DFT results

## Zn2CdSe3 in P21/m, ultrathin sheet, 1 layer
r²SCAN+D3(BJ) results
computed bandgap: 2.57 eV

## MgTe in R-3m, sheet, 1 layer
HSEsol results
computed bandgap: 3.67 eV
experiment: bulk MgTe (phase not stated): band gap 3.49 eV

## Fe7Co2 in P-3m1, (10-10) surface, 6.9 Å film
HSE03 results
computed bandgap: 0.00 eV

## In4IrLa (001) in Pmma, 7.4 Å film
vdW-DF-C09 results
computed bandgap: 0.00 eV

## Al2MgGeO6 (010) in C2/c, 10.2 Å film
HSE06 results
computed bandgap: 3.80 eV

## Al3Ag4 (010) in Cm, 4.4 Å film
HISS results
computed bandgap: 0.00 eV

## Cu13Pt2 (010) in P-1, 10.7 Å film
HSE06 results
computed bandgap: 0.00 eV

## CdK2CsF5 in Immm
HSE06 results
computed bandgap: 6.42 eV